Simulation summary

Formula  Case  Theory  Remark  ⁶⁹Ga principal hyperfine coupling constant (smallest in magnitude) [MHz]  Middle principal value of A(⁶⁹Ga) by magnitude [MHz]  Principal value of A(⁶⁹Ga) with the greatest magnitude [MHz]
wurtzite gallium nitride  Ca_Ga–Fe_Ga center, charge -1, spin 5/2, about Cs symmetry, nucleus: Ga with 4 N at 1.90 to 1.96 Å, 3.21 Å from the atom with the most spin, mean of 2 alike  HSE  the isotropic part lacks core polarization  7.28  7.85  12.0